Simulation summary

When Ag2BrClCsI (space group Amm2) (superlattice with 1/1 periodicity) is calculated with MS2 (remark: doubtful: it includes the strain energy of another functional's geometry), the energy of formation is -0.9 eV per atom.
When AuGeLa2SiZn (space group P3m1) (superlattice with 2/2 periodicity) is calculated with PET-MAD-S 1.6 (machine-learned potential), the energy of formation is -0.9 eV per atom.